amorphous In-Ga mixed oxide with a molar In-to-Ga ratio of 3:1, In atom (bonded to 5 O; to 6 O without the defect; 2.52 Å from the defect) at an O vacancy with one H 2.6 Å away (charge -1; as H on metal; the missing O was bonded to 3 In; the metals nearest to the vacant site are In at 1.6 Å, In at 2.2 Å, In at 2.5 Å, In at 2.8 Å and Ga at 3.0 Å) by r2SCAN (remark: not checked against measurements; a learned potential made the glass; it may ionize in a larger cell; metals trap two of the electrons, and in HSE06 such forms are almost never as stable as charge +1; without the cell's charged background, about 0.2 eV higher per unit of positive charge; with the core hole its sign may differ) => ΔEB(In 1s, initial state) with respect to the pristine-film In average 0.57 eV, ΔEB(In 1s, initial state) with respect to the same site in the defect-free cell 0.40 eV
amorphous In-Ga mixed oxide with a molar In-to-Ga ratio of 2:1, In atom (bonded to 5 O; 3.60 Å from the defect) at interstitial H (charge -1; as a hydroxyl; nearest metals In at 2.6 Å, In at 2.8 Å, In at 2.8 Å, In at 2.8 Å and Ga at 2.8 Å) by r2SCAN (remark: not checked against measurements; a learned potential made the glass; metals trap two of the electrons, and in HSE06 such forms are almost never as stable as charge +1; includes a lasting rearrangement of the glass; without the cell's charged background, about 0.2 eV higher per unit of positive charge; with the core hole its sign may differ) => ΔEB(In 1s, initial state) with respect to the pristine-film In average 0.51 eV, ΔEB(In 1s, initial state) with respect to the same site in the defect-free cell 0.15 eV
amorphous In-Zn mixed oxide with a molar In-to-Zn ratio of 2:1, In atom (bonded to 5 O; 3.97 Å from the defect) at interstitial H (charge +1; as a hydroxyl; nearest metals In at 2.5 Å, In at 2.6 Å, Zn at 2.7 Å, In at 2.8 Å and Zn at 2.9 Å) by r2SCAN (remark: not checked against measurements; a learned potential made the glass; without the cell's charged background, about 0.2 eV higher per unit of positive charge; with the core hole its sign may differ) => ΔEB(In 1s, initial state) with respect to the pristine-film In average 0.12 eV, ΔEB(In 1s, initial state) with respect to the same site in the defect-free cell 0.02 eV
amorphous In-Ga oxide (In:Ga = 1:2), In atom (bonded to 7 O; 3.02 Å from the defect) at interstitial H (charge -1; as a hydroxyl; nearest metals Ga at 2.3 Å, Ga at 2.5 Å, In at 2.5 Å, Ga at 2.9 Å and In at 3.0 Å) by r2SCAN (remark: not checked against measurements; a learned potential made the glass; metals trap two of the electrons, and in HSE06 such forms are almost never as stable as charge +1; includes a lasting rearrangement of the glass; without the cell's charged background, about 0.2 eV higher per unit of positive charge; with the core hole its sign may differ) => ΔEB(In 1s, initial state) with respect to the pristine-film In average 0.53 eV, ΔEB(In 1s, initial state) with respect to the same site in the defect-free cell 0.55 eV